DFT results

According to r²SCAN, a Sr dopant on a La site (SrLa) in rock-salt LaAs (1 in 27) (remark: doubtful) has a density of states within about 0.4 eV of the Fermi level of 0.145 states/eV per atom. According to GGA-PBE, the (11-20) facet of AlGaO3 [R-3, rhombohedral] (4.9 Å film) has a surface energy of 1.49 J/m². At the PBE+D3 level, the (100) facet of CuLaSb2 [P4/nmm, tetragonal] (4.3 Å film) shows a work function of 4.07 eV. According to DFT-LDA, a neutral Ga antisite on the As site (GaAs) (next to 3 Ga and 1 In) in Ga2In4P3As3 [P1, triclinic] (24-atom cell, from the pure elements) (remark: doubtful: it includes the strain energy of another functional's geometry) has a formation energy of 1.57 eV. At the GGA-PBE level, the (110) facet of chalcopyrite GaCuS2 [I-42d, tetragonal] (5.7 Å film) shows an electron affinity of 4.47 eV. According to GGA-PBE, PdAg3 [Pnnm] has a lattice constant a of 4.977 Å, a lattice constant b of 9.462 Å, a lattice constant c of 2.907 Å, a density of 10.43 g/cm³, a mean distance to the nearest neighbour of 2.875 Å and a shortest distance between two atoms of 2.873 Å. At the GGA-PBEsol level, Na2MgCl4 [Pbam] shows a lattice constant a of 6.871 Å, a lattice constant b of 11.78 Å, a lattice constant c of 3.787 Å, a density of 2.297 g/cm³, a mean distance to the nearest neighbour of 2.572 Å and a shortest distance between two atoms of 2.456 Å. According to revTPSS, the (001) facet of orthorhombic CaBr2 (10.8 Å film) has a computed band gap of 4.80 eV. At the GGA-PBEsol level, a two-dimensional (2D) nanosheet of ordered In0.5Ga0.5S0.5Se0.5 shows a computed widest gap near the Fermi level of 1.942 eV and a computed gap between filled and empty levels of 1.942 eV. According to GGA-PBE, the (10-10) facet of NiAs-type CrSb (10.3 Å film) has a magnetic moment of 1.47 μB per atom. At the GGA-PBE level, GeSiCSn [R3m] shows a lattice constant a of 3.770 Å and a lattice constant c of 18.57 Å. According to vdW-DF2, the (010) facet of Pb2O3 [Cmcm, orthorhombic] (22.2 Å film) has a computed band gap of 1.05 eV. According to GGA-PBE, a neutral Ag-site vacancy (VAg) (next to 7 Ag and 3 Se) in Ag3KSe2 [C2/m, monoclinic] (36-atom cell, from the pure elements) has a formation energy of 0.48 eV. According to GGA-PBEsol, a S dopant on a C site (SC) (site 2 of 2) in NbTa2C3 [C2/m, monoclinic] (1 in 15) has a density of states within about 0.4 eV of the Fermi level of 0.346 states/eV per atom. According to GGA-PBE, an O dopant on a N site (ON) in a sheet of Y2BNBr2 (1 in 4) has a lattice constant a of 3.859 Å, a lattice constant b of 7.024 Å, a height between the outermost atoms of 6.846 Å, a mean distance from the doped site to its nearest neighbour of 1.449 Å and a change in area per atom of -0.558 %. At the r²SCAN level, the (11-20) facet of NbTaC [P3m1, trigonal] (6.2 Å film) shows a density of states within about 0.2 eV of the Fermi level of 0.853 states/eV per atom. According to rSCAN, a two-dimensional (2D) nanosheet of WSSe [R3m, rhombohedral] (3 layers) (remark: doubtful) has an ionization energy of 5.88 eV. At the GGA-PBE level, Heusler Co2MnSi [Fm-3m] shows a mean Fermi velocity of 5.373 10⁵ m/s and a largest spin moment on one atom of 2.825 μB. Experimentally, Co2MnSi (Fm-3m) has an ordered moment of 3.57 μB (Heusler, for Mn). At the GGA-PBE level, ordered MgSe0.75S0.25 [Pm-3m, cubic] shows a highest zone-centre vibration of the computed cell of 226.7 cm⁻¹ and an energy of mixing from MgS and MgSe in the Fm-3m structure of 15.88 meV/atom. According to MACE-MPA-0+D3(BJ) (machine-learned potential), a two-dimensional (2D) nanosheet of ZnSnTe2 [R3m, rhombohedral] (2 layers) has a cleavage energy of 0.38 J/m². At the GGA-PBEsol level, the (11-20) surface of CoCu [P-6m2] (7.4 Å film) shows a magnetic moment of 0.81 μB per atom. According to AM05, W3Au [Fm-3m] has a density of states within about 0.4 eV of the Fermi level of 0.998 states/eV per atom. At the vdW-DF2 level, the (11-20) facet of B2NP [R3m, rhombohedral] (8.7 Å film) shows an ionization energy of 5.23 eV. At the GGA-PBEsol level, the (010) facet of CrB-type ZrSi (14.8 Å film) shows a density of states within about 0.2 eV of the Fermi level of 0.713 states/eV per atom.